{"formula": "triclinic Fe7Ga12", "sg": "P-1, #2", "xc": "r2SCAN", "average Bader charge of Fe [e]": -0.02, "average Bader charge of Ga [e]": 0.01}
{"formula": "hexagonal Y10Ge3Bi3", "sg": "P-62m, #189", "xc": "r2SCAN", "average Bader charge of Y [e]": 1.29, "average Bader charge of Ge [e]": -2.28, "average Bader charge of Bi [e]": -2.03}